DFT results

Formula  Symmetry  System  Method  Result
CuAlTeO6(100) surface  P42nm  terminated by 3 O over CuAlTe, pattern: 2 of 2 that end so  r2SCAN meta-GGA  computed gap at face 0.51 eV
LiBa3Ru2O9(001) surface  Cmcm  terminated by a half layer of Li over BaO3  r2SCAN meta-GGA  work function 4.10 eV